Simulation summary

| Formula | Theory | d(W–N) of the new bond in the first product [Å] | Mayer bond order of the new W-N bond in the first product | Hirshfeld partial charge on the W atom of the first product [e] | r(H–F) for the bond formed in the second product [Å] | H-F Mayer BO (bond formed, product 2) |
|---|---|---|---|---|---|---|
| gas-phase proton-transfer reaction WO(NH2)3F + NH3 → WO(NH2)4 + HF | ωB97X-D3(BJ) | 1.98 | 1.19 | 0.76 | 0.93 | 0.97 |